DFT results

Q: What does r2SCAN meta-GGA give for In2O3 (Ia-3) with Hf on 6.25% of the In sites (1.9×10²¹ cm⁻³) (periodic array of neutral dopants, site beside 6 O, at the undoped r2SCAN lattice, site symmetry 2) (remark: not checked against measurements; another form is close in energy, and other methods may prefer it)?
A: The mean nearest-neighbor distance of Hf is 2.098 Å, the shortest nearest-neighbor distance of Hf is 2.049 Å, the longest nearest-neighbor distance of Hf is 2.174 Å, the displacement of Hf from the lattice site is 0.00 Å, the mean nearest-neighbor distance of the replaced atom in the undoped host is 2.189 Å and the mean linear lattice strain if the cell were freed is 0.199 %.

Task: estimate the r2SCAN meta-GGA result for Hf-doped InGaZnO₄ (R3m, 11.1% of Ga sites substituted, 1.4×10²¹ cm⁻³) (crystal with Ga and Zn in separate layers, periodic array of neutral dopants, at the undoped r2SCAN lattice, site symmetry m) (remark: not checked against measurements; the cell's shape limits the site symmetry).
Answer: mean nearest-neighbor distance of Hf 1.999 Å, shortest nearest-neighbor distance of Hf 1.966 Å, longest nearest-neighbor distance of Hf 2.054 Å, displacement of Hf from the lattice site 0.02 Å and mean nearest-neighbor distance of the replaced atom in the undoped host 1.932 Å